Calculations on delafossite YCuO₂ (R3̄m) with PBEsol yield an effective mass of electrons of 0.65 mₑ.